{"compound": "MoSSe", "system": "substitutional Cl impurity at the Se site in a sheet, x_Cl = 12.5%", "method": "HSE06 hybrid DFT", "CBM depth below vacuum [eV]": 4.12}
{"compound": "tetragonal ZnBeO2", "space_group": "I-42d, no. 122", "system": "(1 1 0) face, 4.6 Å thick", "method": "DFT-LDA", "CBM depth below vacuum [eV]": 3.85}
{"compound": "tetragonal barium peroxide", "system": "(0 0 1) face, 16.9 Å thick", "method": "HSE06@PBE", "CBM depth below vacuum [eV]": 1.70}
{"compound": "GaInAs2", "system": "thin (100)-oriented layer, ~12 Å thick ({11-20} of the parent hexagonal lattice), outermost As replaced by Sb", "method": "PBEsol+D3(BJ)", "CBM depth below vacuum [eV]": 3.97}
{"compound": "rhombohedral Hg2Cd3S3Se2", "space_group": "R3m, no. 160", "system": "(11-20) face, 6.4 Å thick", "method": "r2SCAN+D3(BJ)-ATM", "CBM depth below vacuum [eV]": 4.29}
{"compound": "orthorhombic Si3CGe2", "space_group": "Imm2, no. 44", "system": "(1 0 0) face, 3.6 Å thick", "method": "DFT (PBE)", "CBM depth below vacuum [eV]": 4.16}
{"compound": "hexagonal lithium borocarbide (LiBC)", "space_group": "P63/mmc, no. 194", "system": "(11-20) face, 6.9 Å thick", "method": "r2SCAN meta-GGA", "CBM depth below vacuum [eV]": 3.29}
{"compound": "rhombohedral GaInO3", "space_group": "R-3, no. 148", "system": "(0001) face, 18.8 Å thick", "method": "PBE+D3", "CBM depth below vacuum [eV]": 4.53}